DFT results

rhombohedral AlO(OH) [R3m] was studied in mBJ, where its calculated offset of the smallest direct gap above E_g from the modified Becke–Johnson (mBJ) potential equals 0.14 eV. rhombohedral Pb5Ti6O15(SeO3)2 [R-3m] was studied in mBJ, where its calculated offset of the smallest direct gap above E_g from the modified Becke–Johnson (mBJ) potential equals 0.03 eV. Within mBJ, LuAgSe2 [P-3m1] is found to have a calculated offset of the smallest direct gap above E_g from the modified Becke–Johnson (mBJ) potential of 0.37 eV. Within mBJ, Sr2CuAsF2 [P63/mmc] is found to have a calculated offset of the smallest direct gap above E_g from the modified Becke–Johnson (mBJ) potential of 0.30 eV. Within mBJ, tetragonal Tl2HgSnSe4 [I-42m] is found to have a calculated offset of the smallest direct gap above E_g from the modified Becke–Johnson (mBJ) potential of 0.24 eV. Within mBJ, tetragonal Cd5Te4I2 [P-4m2] is found to have a calculated offset of the smallest direct gap above E_g from the modified Becke–Johnson (mBJ) potential of 0.00 eV. Within mBJ, CsLuZnTe3 [Cmcm] is found to have a calculated offset of the smallest direct gap above E_g from the modified Becke–Johnson (mBJ) potential of 0.02 eV. Within mBJ, cubic LiYPdSn [F-43m] is found to have a calculated offset of the smallest direct gap above E_g from the modified Becke–Johnson (mBJ) potential of 0.55 eV.